{"compound": "diamond-cubic Ge", "system": "C_i center, at the measured lattice, charge +1, spin 1/2, about C2v symmetry, nucleus: Ge with 4 Ge at 2.43 to 2.45 Å, 3.44 Å from the atom with the most spin, mean of 4 alike", "method": "HSE", "remark": "the isotropic part lacks core polarization", "principal ⁷³Ge hyperfine value (smallest in size) [MHz]": -10.1, "principal ⁷³Ge hyperfine value (middle in size) [MHz]": -10.4, "principal ⁷³Ge hyperfine value (largest in size) [MHz]": -15.3}